Simulation summary

According to one-shot HSE06 on r2SCAN+rVV10 orbitals and geometries, an isolated slab with 4 metal-atom layers built from bulk P42/nmc HfO2 in the (001) orientation (indexed on a 3.6 × 3.6 × 5.2 Å cell, with 2 × (O replaced by 2 F) on each face per 25 Å² cell) (remark: not checked against measurements; the film left that phase as it relaxed, and what it became depends on the search) has a surface excess energy per unit area, averaged over the top and bottom surfaces and referenced to the crystal and free HF and H2O at 0 K of -1.437 J m-2 and an E_rel w.r.t. bulk monoclinic P21/c, HF(g) and H2O(g) at 0 K of -414.4 meV per cation.